Calculated properties

According to LAK on r²SCAN geometries, an O atom (bonded to 3 In and 1 Zn; 3.99 Å from the defect) at an O vacancy (charge +2; the missing O was bonded to 2 In and 1 Zn; nearest metals Zn at 2.2 Å, In at 2.6 Å, In at 2.6 Å, Zn at 2.9 Å and In at 3.1 Å) in a-InGaZnO (In:Ga:Zn = 3:1:2) (remark: such values missed their lab check; a learned potential made the glass) has an oxygen-17 quadrupolar coupling C_Q of -1.88 MHz.

According to r²SCAN, an O atom (bonded to 3 In; 4.00 Å from the defect) at an O vacancy holding two H (charge +2; as one H on metal and a hydroxyl; the missing O was bonded to 3 In; nearest metals In at 2.0 Å, In at 2.3 Å, In at 2.7 Å, Zn at 2.8 Å and In at 3.5 Å) in amorphous In-Zn oxide (In:Zn = 5:1) (remark: such values missed their lab check; a learned potential made the glass) has an oxygen-17 quadrupolar coupling C_Q of 5.37 MHz and a quadrupolar asymmetry of 0.32.

At the r²SCAN with semicore states level, an O atom (bonded to 2 In and 2 Zn at 2.04 to 2.16 Å) in a-InGaZnO (In:Ga:Zn = 2:1:3) (defect-free, quenched sample 5) (remark: such values missed their lab check; a learned potential made the glass) shows an oxygen-17 quadrupolar coupling C_Q of 3.41 MHz.

According to LAK on r²SCAN geometries, an O atom (bonded to 2 Ga and 1 Zn; 2.69 Å from the defect) at interstitial H (charge -1; as H on metal; nearest metals Zn at 1.7 Å, Ga at 1.8 Å, Zn at 3.1 Å, Zn at 3.2 Å and Ga at 3.2 Å) in a-GaZnO (Ga:Zn = 1:1) (remark: such values missed their lab check; a learned potential made the glass; usually not the lowest form at this charge) has an oxygen-17 quadrupolar coupling C_Q of 4.14 MHz.